Task: estimate the GGA-PBEsol result for Hg3Ga3Sb2AsTe3 [Cm] (remark: doubtful: it relaxed to a cell whose proportions differ from the given one's by over 8%).
Answer: density of states within about 0.4 eV of the Fermi level 0.069 states/eV per atom and energy of mixing from HgGaSbTe and HgGaAsTe in the R3m structure -1.075 meV/atom

Q: What does HSE give for HfPd2 [P6/mmm, no. 191]?
A: The volume is 17.1 Å³/atom.

Q: What does MS2 give for BaAuGe3 [I4mm, no. 107] (cell parameters taken from BaIrGe3)?
A: The density of states within about 0.2 eV of the Fermi level is 0.221 states/eV per atom.

Q: What does mBEEF give for MnHfO3 [R-3, no. 148] (remark: doubtful: it includes the strain energy of another functional's geometry)?
A: The formation energy is -3.04 eV/atom.

Task: estimate the r²SCAN result for NiZnGa [P42/mmc, no. 131].
Answer: lattice constant a 4.135 Å, lattice constant c 5.170 Å, density 7.281 g/cm³ and mean distance to the nearest neighbour 2.438 Å

Task: estimate the HSE result for Pb6S2TeSe3 [Amm2, no. 38] (remark: doubtful: the cell and its end members may not have kept one structure).
Answer: energy of mixing from Pb3SSe2 and Pb3STe2 in the I4/mmm structure 12.51 meV/atom

Q: What does PET-OMat-S (machine-learned potential) give for ScTiIn [Cmcm, no. 63]?
A: The highest zone-centre vibration of the computed cell is 234.1 cm⁻¹.

Q: What does GGA-PBEsol give for MgRuGa [Pmmm, no. 47] (under biaxial strain of +2.4% in the (100) plane, other dimensions fixed) (remark: without LO-TO splitting)?
A: The highest zone-center phonon frequency is 287 cm-1.